Task: estimate the PET-OMat-S (machine-learned potential) result for tetragonal HfSnSe₄(001) surface [I4₁/a] (10.3 Å thick layer).
Answer: surface energy 0.33 J/m2

Q: What does GGA-PBEsol give for the (010) surface of MgZnO2 [Cm] (8.2 Å film)?
A: The surface energy is 1.26 J/m2.

Task: estimate the RPBE result for monoclinic Mg₅ZnO₆(100) surface [C2/m] (12.7 Å thick layer) (remark: doubtful: it includes the strain energy of another functional's geometry).
Answer: surface energy 0.75 J/m2

Q: What does PET-OMat-S (machine-learned potential) give for monoclinic Sc₃In₂GaN₆(010) surface [C2/m] (9.6 Å thick layer)?
A: The surface energy is 1.73 J/m2.

Q: What does revPBE give for a (100)-oriented surface of orthorhombic HfSiO₄ (hafnium orthosilicate) [Pmn2₁] (7.5 Å thick layer) (remark: doubtful: it includes the strain energy of another functional's geometry)?
A: The surface energy is 0.89 J/m2.

Q: What does BLYP give for the (11-20) surface of YScInN3 [P3m1] (10.1 Å film) (remark: doubtful: it includes the strain energy of another functional's geometry)?
A: The surface energy is 1.64 J/m2.

Q: What does LDA give for the (110) surface of AlTaO4 [C2/m] (7.2 Å film) (remark: doubtful: it includes the strain energy of another functional's geometry)?
A: The surface energy is 1.01 J/m2.

Task: estimate the GGA-PBE result for rhombohedral InGaNAs(112̄0) surface [R3m] (3.7 Å thick layer).
Answer: surface energy -0.05 J/m2

Q: What does GGA-PBEsol give for monoclinic GeSiN₂O(010) surface [Cc] (11.3 Å thick layer)?
A: The surface energy is 1.91 J/m2.

Q: What does revPBE give for wurtzite mercuric telluride(101̄0) surface (4.0 Å thick layer) (remark: doubtful: it includes the strain energy of another functional's geometry)?
A: The surface energy is -0.02 J/m2.

Q: What does EAM (force field) give for a (112̄0)-oriented surface of rhombohedral NiAl (nickel monoaluminide) [R3̄m] (8.1 Å thick layer)?
A: The surface energy is 1.72 J/m2.

Task: estimate the r²SCAN result for rhombohedral NaCrSe₂(112̄0) surface [R3̄m] (3.7 Å thick layer).
Answer: surface energy 0.56 J/m2